Calculations on SrGeWO6 (No. 149) with r²SCAN shifted to the HSE06 gap yield an onset of direct absorption at 1 per μm of 4.53 eV, a calculated onset above band gap of 0.48 eV, an onset of direct absorption at 10 per μm of 4.92 eV, a direct absorption at 589 nm of 0.00 per μm and an efficiency of an ideal solar cell 0.5 μm thick by direct absorption of 0.0 %. Calculations on UPTe (I4/mmm) with DFT (r2SCAN) yield a mean Bader basin volume (U) of 20.1 Å³, a mean Bader basin volume (P) of 20.5 Å³ and a mean Bader basin volume (Te) of 32.6 Å³.